Calculated properties

free-standing 2H-MoS2 monolayer with Sn at the S site was studied in rev-vdW-DF2, where its q at EF = E_VBM + Eg/2 equals 0.00 e.
Sc adatom on a freestanding 2H-WS2 monolayer was studied in DFT-HSE06, where its q at EF = E_VBM + Eg/2 equals 1 e, its most positive stable charge state equals 2 e and its most negative stable charge state equals 0.00 e.
Within r2SCAN+rVV10, free-standing 2H-MoSe2 monolayer with Pd at the Se site is found to have a q at EF = E_VBM + Eg/2 of 0.00 e.
Within DFT-HSE06, free-standing 2H-WSe2 monolayer with N at the Se site is found to have a q at EF = E_VBM + Eg/2 of -1 e, a most positive stable charge state of 0.00 e and a most negative stable charge state of -1 e.